According to r2SCAN meta-GGA, tetragonal Au4 Mn1 Sn1 (#123) has a calculated band gap including spin-orbit coupling of 0.00 eV.

At the r²SCAN+rVV10 level, monoclinic Sb8 Se24 Sn5 Tl4 (#12) shows a calculated band gap including spin-orbit coupling of 0.00 eV.

At the HSE06 hybrid DFT level, cubic As1 Bi1 Pt1 (#198) shows a calculated band gap including spin-orbit coupling of 0.00 eV.

According to r2SCAN meta-GGA, tetragonal Co1 Hf2 Ta1 (#123) has a calculated band gap including spin-orbit coupling of 0.00 eV.

At the HSE06 hybrid DFT level, orthorhombic In1 Pd4 Sb3 (#44) shows a calculated band gap including spin-orbit coupling of 0.00 eV.

According to r2SCAN meta-GGA, HfNi7 (Fm-3m) has a calculated band gap including spin-orbit coupling of 0.00 eV.

At the r2SCAN meta-GGA level, orthorhombic Au1 Cu1 Mg1 Pd1 (#47) shows a calculated band gap including spin-orbit coupling of 0.00 eV.

At the HSE06 hybrid DFT level, Ag2BiAsTe4 (P2/m) shows a calculated band gap including spin-orbit coupling of 0.00 eV.

According to r2SCAN meta-GGA, Cu4AuBi (F-43m) has a calculated band gap including spin-orbit coupling of 0.00 eV.

According to r2SCAN meta-GGA, hexagonal As1 Bi1 P2 Zr4 (#187) has a calculated band gap including spin-orbit coupling of 0.00 eV.

According to HSE06 hybrid DFT, trigonal C1 Se1 Ta2 Te1 (#156) has a calculated band gap including spin-orbit coupling of 0.00 eV.

At the r2SCAN meta-GGA level, hexagonal Hf2 P2 Pt1 (#194) shows a calculated band gap including spin-orbit coupling of 0.00 eV.